PBEsol predicts that Al4Sb3P [Imma] has an E_mix (ref. AlP and AlSb, both P42/mnm) of 38.28 meV per atom.